Computed values

1. Ga₁₂PtY₄ (Im3̄m), In(Ga) defect (12-fold site), 1 in 24: HSE DOS near E_F (about ±0.4 eV) 0.197 states/eV per atom